one H substituting for O in amorphous In-Ga-Zn oxide (In:Ga:Zn = 4:1:1), Fermi level at the conduction band minimum, against ½O2 and ½H2
functional: HSE06
remark: a learned potential made the glass; not checked against measurements
σ(E_f) over sites, q = +1: 0.35 eV

H interstitial in amorphous In-Ga-O (In:Ga = 2:1), Fermi level at the conduction band minimum, against ½H2
functional: r2SCAN
remark: a learned potential made the glass; not checked against measurements
σ(E_f) over sites, q = +1: 0.23 eV
intersite standard deviation of the energy of formation at charge -1 (hydride centres only at charge -1): 0.29 eV

Cl interstitial in amorphous In-Ga-Zn-O (In:Ga:Zn = 4:2:3), Fermi level at the conduction band minimum, against ½Cl2
functional: HSE06 (relaxed in HSE06)
remark: a learned potential made the glass; not checked against measurements
σ(E_f) over sites, q = -1: 0.48 eV

interstitial oxygen in amorphous Ga2O3, Fermi level at the conduction band minimum, against ½O2
functional: HSE06
remark: a learned potential made the glass; not checked against measurements, and a related check on crystals missed
σ(E_f) over sites, q = 0: 0.26 eV
σ(E_f) over sites, q = -2: 0.40 eV

interstitial O in amorphous In-Ga-Zn oxide (In:Ga:Zn = 3:1:1), Fermi level at the conduction band minimum, against ½O2
functional: HSE06
remark: a learned potential made the glass; not checked against measurements, and a related check on crystals missed
σ(E_f) over sites, q = 0: 0.21 eV
σ(E_f) over sites, q = -2: 0.41 eV

one H substituting for O in amorphous In-Ga-Zn oxide (In:Ga:Zn = 1:4:1), Fermi level at the conduction band minimum, against ½O2 and ½H2
functional: r2SCAN
remark: a learned potential made the glass; not checked against measurements
σ(E_f) over sites, q = +1: 0.32 eV

H interstitial in amorphous In-Ga-O (In:Ga = 1:1), Fermi level at the conduction band minimum, against ½H2
functional: DD-PBE0
remark: a learned potential made the glass; not checked against measurements
σ(E_f) over sites, q = +1: 0.25 eV
intersite standard deviation of the energy of formation at charge -1 (hydride centres only at charge -1): 0.23 eV

an O vacancy holding two H in amorphous InGaZnO4 of low density (4.75 g/cm³), Fermi level at the conduction band minimum, against ½O2 and ½H2
functional: HSE06 (relaxed in HSE06)
remark: a learned potential made the glass; not checked against measurements
σ(E_f) over sites, q = +2: 0.51 eV
σ(E_f) over sites, q = 0: 0.50 eV

F interstitial in amorphous Ga-Zn-O (Ga:Zn = 1:5), Fermi level at the conduction band minimum, against ½F2
functional: HSE06 (relaxed in HSE06)
remark: a learned potential made the glass; not checked against measurements
σ(E_f) over sites, q = -1: 0.25 eV

fluorine substituting for oxygen in amorphous indium gallium oxide with In:Ga = 1:2, Fermi level at the conduction band minimum, against ½F2 and ½O2
functional: HSE06 (relaxed in HSE06)
remark: a learned potential made the glass; not checked against measurements; some sites trap no further electrons; some of its traps are shallow in r2SCAN, and may ionise in a larger cell
σ(E_f) over sites, q = -1: 0.64 eV

one H substituting for O in amorphous In-Ga-Zn oxide (In:Ga:Zn = 5:1:3), Fermi level at the conduction band minimum, against ½O2 and ½H2
functional: r2SCAN
remark: a learned potential made the glass; not checked against measurements
σ(E_f) over sites, q = +1: 0.37 eV

F_O in amorphous In-Ga-Zn-O (In:Ga:Zn = 1:1:4), Fermi level at the conduction band minimum, against ½F2 and ½O2
functional: HISS
remark: a learned potential made the glass; not checked against measurements; some of its traps are shallow in r2SCAN, and may ionise in a larger cell
σ(E_f) over sites, q = -1: 0.46 eV

Cl_O in amorphous In-Ga-Zn-O (In:Ga:Zn = 1:3:6), Fermi level at the conduction band minimum, against ½Cl2 and ½O2
functional: r2SCAN
remark: a learned potential made the glass; not checked against measurements; some of its traps are shallow in r2SCAN, and may ionise in a larger cell
σ(E_f) over sites, q = -1: 0.93 eV

H interstitial in amorphous In-Ga-Zn-O (In:Ga:Zn = 2:1:1), Fermi level at the conduction band minimum, against ½H2
functional: DD-PBE0
remark: a learned potential made the glass; not checked against measurements
σ(E_f) over sites, q = +1: 0.24 eV
intersite standard deviation of the energy of formation at charge -1 (hydride centres only at charge -1): 0.25 eV

O-vacancy defect in amorphous In2O3, Fermi level at the conduction band minimum, against ½O2
functional: HSE06
remark: a learned potential made the glass; not checked against measurements; some of its traps are shallow in r2SCAN, and may ionise in a larger cell
σ(E_f) over sites, q = 0: 0.34 eV

O vacancy holding two H in amorphous Ga-Zn oxide (Ga:Zn = 1:1), Fermi level at the conduction band minimum, against ½O2 and ½H2
functional: HISS
remark: a learned potential made the glass; not checked against measurements
σ(E_f) over sites, q = +2: 0.58 eV
σ(E_f) over sites, q = 0: 0.46 eV

Cl interstitial in amorphous In-Ga-Zn-O (In:Ga:Zn = 1:3:2), Fermi level at the conduction band minimum, against ½Cl2
functional: HSE06 (relaxed in HSE06)
remark: a learned potential made the glass; not checked against measurements
σ(E_f) over sites, q = -1: 0.36 eV

O vacancy holding two H in amorphous In-Zn oxide (In:Zn = 5:1), Fermi level at the conduction band minimum, against ½O2 and ½H2
functional: HSE06
remark: a learned potential made the glass; not checked against measurements
σ(E_f) over sites, q = +2: 0.36 eV
σ(E_f) over sites, q = 0: 0.40 eV

interstitial H in amorphous In-Ga oxide (In:Ga = 3:1), Fermi level at the conduction band minimum, against ½H2
functional: HSE06 (relaxed in HSE06)
remark: a learned potential made the glass; not checked against measurements; some of its traps are shallow in r2SCAN, and may ionise in a larger cell
σ(E_f) over sites, q = -1: 0.48 eV
intersite standard deviation of the energy of formation at charge -1 (hydride centres only at charge -1): 0.34 eV

F_O in amorphous In-Ga-Zn-O (In:Ga:Zn = 2:2:1), Fermi level at the conduction band minimum, against ½F2 and ½O2
functional: HISS
remark: a learned potential made the glass; not checked against measurements; some sites trap no further electrons
σ(E_f) over sites, q = +1: 0.28 eV

an O vacancy holding two H in amorphous In-Zn oxide (In:Zn = 2:1), Fermi level at the conduction band minimum, against ½O2 and ½H2
functional: r2SCAN
remark: a learned potential made the glass; not checked against measurements
σ(E_f) over sites, q = +2: 0.32 eV
σ(E_f) over sites, q = 0: 0.27 eV

an O vacancy in amorphous Ga-Zn oxide (Ga:Zn = 1:2), Fermi level at the conduction band minimum, against ½O2
functional: HSE06
remark: a learned potential made the glass; not checked against measurements
σ(E_f) over sites, q = +2: 0.54 eV
σ(E_f) over sites, q = 0: 0.32 eV

interstitial Cl in amorphous In-Ga-Zn oxide (In:Ga:Zn = 1:1:2), Fermi level at the conduction band minimum, against ½Cl2
functional: r2SCAN
remark: a learned potential made the glass; not checked against measurements
σ(E_f) over sites, q = -1: 0.31 eV

interstitial F in amorphous In-Ga-Zn oxide (In:Ga:Zn = 2:3:1), Fermi level at the conduction band minimum, against ½F2
functional: HISS
remark: a learned potential made the glass; not checked against measurements
σ(E_f) over sites, q = -1: 0.32 eV